DFT results

r²SCAN+rVV10 predicts that a Co atom (in C10H9Co2O4; bonded to 4 C and Co, and to 2 Al and 2 Ru of the surface) of reacted dicobalt hexacarbonyl tert-butylacetylene (split into C10H9Co2O4 (on Al and Ru), 2 × CO (on Ru) and H (on Ru)) on RuAl(110) (clean surface) (surface coverage 1.00 nm⁻²) (remark: other products may be lower) has a minimum bond distance r_min(Co–C) of 1.75 angstrom, a distance from Co to its farthest bonded C neighbor of 2.08 angstrom, a Co–Co bond length of 2.60 angstrom, a shortest Co–Al bond length to the surface of 2.53 angstrom, a length of the longest bond from cobalt to surface aluminum of 2.58 angstrom and a shortest Co–Ru bond length to the surface of 2.59 angstrom.